MgCd7SeTe7 (Pmm2); M06; calculated direct gap E_g,dir: 1.974 eV
As2Ba3N (No. 189); HSE06; calculated direct gap E_g,dir: 0.906 eV
O6Pb3W (No. 225); PBEsol (remark: doubtful: the gap is so narrow that the bands may be crossed or inverted); calculated direct gap E_g,dir: 0.277 eV
FI2La (No. 194); HSE06+D3; calculated direct gap E_g,dir: 3.758 eV
AsBa2F2SbZn2 (No. 99); CAM-B3LYP; calculated direct gap E_g,dir: 2.735 eV
AsBaHfO8P (No. 8), +1.6% biaxial strain in the (100) plane; B3LYP; calculated direct gap E_g,dir: 6.688 eV
chalcopyrite cadmium silicon diarsenide, +2% uniaxial strain along [001]; HSE06; calculated direct gap E_g,dir: 1.476 eV; hole effective mass (harmonic mean over directions): 0.188 m_0; strain energy E_s: 1.537 meV per atom; σ (uniaxial, tension positive): 1.117 GPa [experiment: unstrained CdSiAs2 (chalcopyrite, I-42d): band gap 1.6 eV (298 K)]
Ba4Bi3LiO12 (No. 229), -2% uniaxial strain along [111]; mBJ; calculated direct gap E_g,dir: 1.913 eV
C4H4As8 (No. 14); PBE0; calculated direct gap E_g,dir: 1.741 eV
BeCaTe2 (No. 122); PBEsol (remark: doubtful: it relaxed to a cell whose proportions differ from the given one's by over 8%); calculated direct gap E_g,dir: 1.551 eV
Cd4S2Sn3Te5 (No. 8); HSE06; calculated direct gap E_g,dir: 1.242 eV
fcc Ar (Fm-3m); MS1; calculated direct gap E_g,dir: 9.676 eV [experiment: band gap 14.16 eV (solid)]
Ba2Bi2O5 (P21/c), at 1.5 GPa; HSE06; calculated direct gap E_g,dir: 2.971 eV
Cd2S2SeZn (No. 156), at 1.5 GPa; r2SCAN; calculated direct gap E_g,dir: 1.146 eV
Au2S3SiTeZn (No. 8); PBEsol; calculated direct gap E_g,dir: 0.434 eV
C12H10N2Te2 (No. 1); HSE06+D3(BJ); calculated direct gap E_g,dir: 2.486 eV